Calculated properties

Calculations on a neutral C interstitial (C_i) in cubic Si8C7Ge (space group No. 216) (supercell of 64 atoms) with hybrid DFT (HSE06) yield a calculated widest gap near the Fermi level of 0.516 eV, a calculated gap between filled and empty levels of 0.516 eV, a net spin moment of the cell of 2 μB and a largest spin moment on one atom of 0.307 μB.
With WC, we obtain for substitutional Hg on the Ga site (HgGa) in orthorhombic GaAl3PAs3 (space group No. 25) (1/4 substitution) a calculated widest gap near the Fermi level of 1.163 eV and a calculated gap between filled and empty levels of 0.000 eV.
Calculations on a neutral vacancy on the Se sublattice (VSe) (site 4 of 4) in trigonal SnPt2S2Se4 (space group No. 156) (supercell of 36 atoms) with HSE06+D3(BJ) yield a calculated widest gap near the Fermi level of 0.285 eV and a calculated gap between filled and empty levels of 0.285 eV.
Calculations on Be2Sn2PAs3 (space group C2) with hybrid DFT (HSE06) yield a calculated widest gap near the Fermi level of 1.359 eV and a calculated gap between filled and empty levels of 1.359 eV.